bare NiSi(010), in the setting Pnma, whose b is the shortest axis versus amorphous SiO2 with 4.1 OH per nm², initial uptake of Mo(CO)6 with no inhibitor, precursor at 10 Pa by transition-state theory on r2SCAN+rVV10 (no better than guessing on published processes) (remark: this method missed its lab check on sticking probabilities; first steps on ideal surfaces, not a film's selectivity; one patch of a glass that a learned potential made; the limits are for a further step that takes 1 s or no time; the slab has a lower form; this approach missed its lab check on selectivity) => lower limit of log10 of the uptake rate on NiSi(010) over that on SiO2 (150 °C) 7.9, upper limit of log10 of the uptake rate on NiSi(010) over that on SiO2 (150 °C) 9.9